[DFT (LDA)] Cs2PbCdBrCl5 [Pmmm] (remark: doubtful: it includes the strain energy of another functional's geometry): excess enthalpy over a mechanical mixture of P4/mmm Cs2PbCdBr6 and P4/mmm Cs2PbCdCl6 = -2.905 meV per atom